Co3FeO6 (R3) by PBE → D$_{calc}$ 6.27 g/cm3, ΔE vs. competing phases 26 meV atom⁻¹, atomization energy per atom 4.95 eV/atom
Sr3LaCrTc3O12 (P1) by r²SCAN+U → calculated VBM–CBM gap 1.17 eV
F$_{19}$Li$_{4}$Mo$_{5}$ (C2/c, No. 15) by r²SCAN+U → atomic volume 12.1 Å³/atom
Cl$_{3}$CrRb (C2/c, No. 15) by PBE+U → atomic volume 29.3 Å³/atom